Calculated properties

| compound | case | theory | total spin population on the Ge atoms [electrons] | total spin population on the Ir atoms [electrons] | total spin population on the O atoms [electrons] |
|---|---|---|---|---|---|
| rutile germanium(IV) oxide | Ir atom occupying a Ge lattice site (Ir_Ge), charge +1, S = 1, approximately D2h symmetry | HSE | 0.00 | 1.16 | 0.84 |